DFT results

Formula  Symmetry  Case  Method  D(E) averaged from about 0.4 eV below to about 0.4 eV above EF [states/eV per atom]
orthorhombic B4 Ta3  Immm  Br-for-B substitution (3-fold site), 1-in-20 replacement  DFT (LDA)  0.353
orthorhombic ordered Sc7Hf0.5Ti0.5  Amm2  neutral C at an interstitial site, 32 atoms per supercell  hybrid DFT (HSE06)  1.177
orthorhombic Ge1 In3 Sr2 Zn4  C222  -  EV93  0.380
rock-salt ScS  -  -  DFT (PBEsol)  0.510
TaW3Mo3N7  Cm  neutral W vacancy (site 2 of 3), 42-atom cell  HISS  0.338
trigonal Ir1 Nb1 O9 W1  P3  neutral H at an interstitial site, 36 atoms per supercell  hybrid DFT (HSE06)  0.246
tetragonal O12 W4 Zr1  I4/mmm  Mo-for-W substitution, 1-in-8 replacement  vdW-DF2  0.342
tetragonal Fe1 Ti2 V1  P4/mmm  -  HISS  0.514
cubic Ir1 Sc2  Fd-3m  W-for-Sc substitution (6-fold site), 1-in-16 replacement  TPSS  0.809
orthorhombic N2 Ta1 W1  Cmc2_1  -  DFT (PBEsol)  0.398
Ti4Ru3Cu  Pmmm  -  hybrid DFT (HSE06)  0.432
Mg2Pd3Sn3  P63/mcm  Li substituting for Mg, 1 in 8  DFT (PBEsol)  0.341